compound; space group; case; theory; result
Y2MgVO6; C2/m; -; r2SCAN+U; "hole eff. mass (b direction) 8.2 m0; hole effective mass m_h* at 15° from the (001) normal 26 m0"
Sc2Ru3Ga2; C2/m; 99Ru Mössbauer spectrum; r2SCAN meta-GGA; average isomer shift relative to Ru metal -0.31 mm/s